compound & symmetry & experimental value & method & remark & net magnetization [μ_B/atom] \\
\hline
MnSr$_{2}$SiO$_{6}$ & P2$_{1}$/m, No. 11 & - & r2SCAN+U & - & 0.0 \\
HfTbF$_{7}$ & P2$_{1}$/m, No. 11 & - & PBE & 4f moments left out & 0.0 \\
Ga2ZrBr6 & P-3 & - & r2SCAN+rVV10 & - & 0.0 \\
Cs2LuCrS4 & R-3m & - & r2SCAN+rVV10 & the magnetic order is undecided & 0.4 \\
pyrite-type RhO$_{2}$ & - & - & r2SCAN & - & 0.3 \\
Lu4PdGa12 & Im-3m & - & r2SCAN & - & 0.0 \\
MgLi$_{2}$S$_{2}$ & P$\bar{3}$m1, No. 164 & - & HSE06 & - & 0.0 \\
Rb$_{2}$Ba$_{2}$O$_{6}$ & I2$_{1}$3, No. 199 & - & r2SCAN & - & 0.0 \\
NaFePdF6 & P312 & - & r2SCAN & - & 0.0 \\
GaNi$_{3}$Mg$_{2}$O$_{8}$ & C2/m, No. 12 & - & r2SCAN & the magnetic order is undecided & 0.2 \\
Ga$_{2}$PdYb & Cmcm, No. 63 & - & r2SCAN & - & 0.0 \\
Ca$_{3}$S$_{2}$Br$_{2}$ & I4/mmm, No. 139 & - & vdW-DF-cx & - & 0.0 \\
Ta$_{2}$NdCsO$_{7}$ & P4/mmm, No. 123 & - & r2SCAN & 4f moments left out & 0.0 \\
BiBa$_{2}$At & R$\bar{3}$m, No. 166 & - & r2SCAN+rVV10 & - & 0.0 \\
ZrCuCl$_{6}$ & C2, No. 5 & - & r2SCAN & - & 0.0 \\
CrOF & Cmcm, No. 63 & - & r2SCAN+rVV10 & - & 1.0 \\
β-Fe$_{4}$Se$_{5}$ & - & - & r2SCAN & - & 0.0 \\
PdRb$_{2}$F$_{4}$ & P4/mmm, No. 123 & - & r2SCAN & - & 0.0 \\
NiTa$_{2}$B$_{2}$ & Immm, No. 71 & - & r2SCAN & - & 0.0 \\
Zr$_{5}$B$_{4}$Cl & P3m1, No. 156 & - & PBE & - & 0.0 \\
VFe$_{3}$S$_{4}$ & P6$_{3}$mc, No. 186 & - & r2SCAN+rVV10 & - & 0.0 \\
Be$_{2}$MgAs$_{2}$ & P$\bar{3}$m1, No. 164 & - & r2SCAN & - & 0.0 \\
HPC-Bi$_{2}$O$_{3}$ & - & - & PBE & - & 0.0 \\
CaAuP & F-43m & - & r2SCAN & - & 0.0 \\
Fe3O4 & Imma & Fe3O4 (magnetite, Fd-3m): saturation moment per atom = 0.57 μB (approximate value) & PBE+U & - & 0.6 \\
Sr$_{2}$AgO$_{3}$ & Immm, No. 71 & - & r2SCAN & - & 0.0 \\
BiAuNa$_{2}$ & P6$_{3}$/mmc, No. 194 & - & r2SCAN & - & 0.0 \\
GdAuSc2O4 & P4/mmm & - & PBE & - & 0.0 \\
CaMgPN3 & Cc & - & r2SCAN & - & 0.0 \\
RhGeS & P2$_{1}$/c, No. 14 & - & PBE & - & 0.0 \\
NaTi2VSe4 & C2/m & - & r2SCAN & - & 0.0 \\
AlLuHo$_{2}$S$_{6}$ & R3, No. 146 & - & r2SCAN+rVV10 & 4f moments left out & 0.0 \\